## Y2SbSe (R-3m)
PBEsol results
remark: without LO-TO splitting
ω_max(Γ): 195 cm⁻¹

## AlBaGa3 (I4mm)
HSE06 results
average DOS within approximately ±0.2 eV of the Fermi level: 0.228 states/eV per atom

## SScSe3TlZn (P1)
SevenNet-l3i5 (machine-learned potential) results
remark: without LO-TO splitting
ω_max(Γ): 298 cm⁻¹

## VGaO2 (R-3m)
PBEsol results
remark: without LO-TO splitting
ω_max(Γ): 608 cm⁻¹

## AgCuTi4 (Cmmm)
HSE06 results
theoretical band gap: 0.00 eV

## CaS3Sr2 (P-3m1)
LDA results
formation energy from the elements: -2.32 eV atom⁻¹

## Ge2NbSb2Zr (P4mm), -1% (001) biaxial strain
r²SCAN results
a: 3.735 Å
unit-cell parameter c: 8.528 Å
ρ_calc: 7.994 g/cm³
average nearest-neighbour interatomic distance: 2.788 Å
d_min(Ge–first shell): 2.641 Å
maximum first-shell Ge–neighbour separation r_max: 2.862 Å

## PdPt5 (Cmmm), shear strain of +3% between the [001] and [100] directions
EAM (force field) results
remark: without LO-TO splitting
ω_max(Γ): 183 cm⁻¹